First-principles data

Formula, Space group, Case, Method, Shortest Li–Li distance [Å]
Li2Ga22Ge3, P1, far pair, DFT (PBEsol), 5.215